DFT results

* In2Se3 (indium sesquiselenide) (Cc): perturbation theory (r²SCAN) electronic permittivity, as AMSET was given it 7.0